Crystal & Symmetry & Case & Method & Remark & Result \\
\hline
the product complex of the gas-phase abstraction Ti(N(CH3)2)2Cl2 + OH → Ti(CH3NCH2)(N(CH3)2)Cl2 + H2O & - & doublet & PBE0-D3(BJ)//ωB97X-D3(BJ) & not checked against measurements & enthalpy at 298 K relative to the separated reactants -226.8 kJ/mol \\
a-In-Ga-O (In:Ga = 1:1) containing an H_i defect & - & - & r2SCAN + transition-state theory & a learned potential made the glass; the activation energy is too high, to judge by measurements & standard deviation over samples of the activation energy of the defect's diffusivity (charge +1, 100 to 400 °C) 0.16 eV \\
ZB InP & - & Ge$_{\mathrm{P}}$, charge 0, spin 1/2, about C1 symmetry, nucleus: Ge with 4 In at 2.57 to 2.70 Å, part of the defect and with the most spin & r2SCAN on HSE06 geometries & sensitive to the k-mesh; the isotropic part lacks core polarization & isotropic ⁷³Ge hyperfine coupling a 6.74 MHz; axial ⁷³Ge hyperfine coupling b (A∥ = a + 2b) -14.6 MHz \\
monoclinic HfO$_2$ & - & Cu$_{\mathrm{i}}$-N$_{\mathrm{O}}$ complex, charge -1, spin 1/2, on the O site with 4 Hf at a mean 2.20 Å, about C1 symmetry, nucleus: O with 4 Hf at 2.11 to 2.29 Å, 2.87 Å from the atom with the most spin & r2SCAN on HSE06 geometries & this charge is never the stable one & quadrupole coupling eQVzz/h of ¹⁷O -0.47 MHz; net spin on the atom (in its Voronoi cell) 0.066 electrons \\
Ge at the Σ5 (001) twist grain boundary in fcc Rh & - & one solute atom per 0.72 nm² & RPBE & only its sign in r2SCAN was checked against measurements & Rice-Wang change in the work of separation per solute atom (negative if embrittling) (solute at its most stable site on either fracture surface) -0.56 eV \\
Ni$_3$Sn$_4$ & #12 & Ni$_3$Sn$_4$ prototype, axes b < c < a, β = 105°, pulled along [001] with the remaining stresses relaxed to zero & r2SCAN & - & transverse strain (perpendicular to the load and to [010], at 1% tensile strain) -0.3 %; transverse strain (perpendicular to the load and to [010], at 2.5% tensile strain) -0.6 %; transverse strain (perpendicular to the load and to [010], at 5% tensile strain) -1.1 %; transverse strain (perpendicular to the load and to [010], at 7.5% tensile strain) -1.5 %; transverse strain (perpendicular to the load and to [010], at 8.8% tensile strain) -1.6 %; transverse strain (perpendicular to the load and to [010], at 10% tensile strain) -1.8 % \\
RhSi & #62 & vacancy-mediated Ta diffusion, Rh-site species + V_Rh pair, cell setting b < a < c, chemical-potential range cut off by elemental precipitation or spontaneous vacancies, stability against other compounds not imposed & PBEsol on r2SCAN geometries & the same calculation in r2SCAN missed its lab check; may not be converged with the cell's size; an upper bound; diffusion in real samples may be far faster & activation energy of diffusion with equilibrium vacancies (Rh-rich) 5.36 eV; activation energy of diffusion with equilibrium vacancies (Si-rich) 3.59 eV \\
indium zinc oxide (amorphous, 1 In per 3 Zn) & - & O atom (bonded to 3 In and 1 Zn; 2.75 Å from the defect) at interstitial H (charge +1; as a hydroxyl; nearest metals Zn at 2.3 Å, In at 2.5 Å, In at 2.5 Å, In at 2.7 Å and In at 2.8 Å) & r2SCAN & not checked against measurements; a learned potential made the glass; without the cell's charged background, about 0.2 eV higher per unit of positive charge; with the core hole its sign may differ & initial-state O 1s binding-energy shift (relative to its element's mean in the defect-free film) 0.05 eV; initial-state O 1s binding-energy shift (relative to the same atom without the defect) 0.41 eV \\
OH on an initially clean (100) surface of TiC & - & molecular adsorption, coverage 0.82 nm⁻² & vdW-DF2 & the same calculation in r2SCAN+rVV10 missed its lab check; at best metastable, as a reacted form is lower in r2SCAN+rVV10 & adsorption energy (negative if bound) -2.84 eV \\
3C-SiC & #216 & Ag$_{\mathrm{Si}}$, 3C polytype, charge 0, spin 3/2, about Td symmetry, nucleus: Ag with 4 C at 2.14 Å, part of the defect and with the most spin & PBEsol on HSE06 geometries & - & net spin on the atom (in its Voronoi cell) 0.444 electrons \\
bare rutile SnO2(110) & - & surface O atom (bonded to H and 2 Sn; level with the adsorbate-free surface's top heavy atom) beside reacted HCOOH (split into CHO2 (on Sn) and H (on O)), coverage 0.78 per nm² & r2SCAN ΔSCF on r2SCAN+rVV10 geometries & its lab check passed, but had no case like this; other products may be lower & core-level O 1s binding energy (from the vacuum level of the adsorbate-free surface, calibrated to one measured line) 538.74 eV; core-level O 1s binding-energy shift (relative to the substrate's own line) 1.80 eV; initial-state part of the O 1s shift (relative to the substrate's own line) 0.72 eV; final-state (screening) part of the O 1s shift (relative to the substrate's own line) 1.08 eV \\
Cu$_2$Al$_3$ & #164 & O at a vacancy of Cu near Cu on Al's site, replacing one 1a Al atom & RPBE + defect scattering theory & not checked against measurements & residual resistivity in the dilute limit (averaged over directions) 25.3 μΩ cm per at.% \\